Task: estimate the DFT (r2SCAN) result for KAu₂Zn₃ intermetallic (P6/mmm, No. 191).
Answer: mass density 8.59 g/cm3, cohesive energy (E_coh) 2.25 eV atom⁻¹ and electronic DOS g(EF) 0.229 per eV per atom

Task: estimate the r²SCAN+rVV10 result for the rubidium tungsten sulfide RbW₄S₈ (P-1, No. 2).
Answer: mean atomic volume 23.4 Å³/atom

Q: What does DFT (r2SCAN) give for NaBa2Nb3O10 (I-4m2)?
A: The mass density is 5.14 g/cm3, the energy relative to competing phases is 25 meV atom⁻¹ and the cohesive energy (E_coh) is 6.33 eV atom⁻¹.

Q: What does r²SCAN+rVV10 give for the calcium hafnium titanium nitride Ca₂HfTiN₄ (Pmm2, No. 25)?
A: The theoretical Eg is 1.37 eV.

Q: What does DFT-PBEsol give for Pt2CuGa (P4/mmm)?
A: The ΔEf is -0.43 eV atom⁻¹.

Q: What does DFT-PBEsol give for the praseodymium osmium silicide PrOs₂Si₂ (I4/mmm, No. 139)?
A: The αK_T (PBEsol, 300 K) is 3.12 MPa/K and the absolute value of the mean linear thermal expansion coefficient at 300 K (PBEsol) is 6.6 ppm/°C.

Task: estimate the DFT (r2SCAN) result for the (20-21) surface plane of PrPd₂Al₃ intermetallic (P6/mmm, No. 191).
Answer: vacuum work function 3.84 eV

Q: What does r²SCAN+D4 give for Bi₂TeO₆ (P2₁/c, No. 14)?
A: The mass density is 9.04 g/cm3 and the energy relative to competing phases is -28 meV atom⁻¹.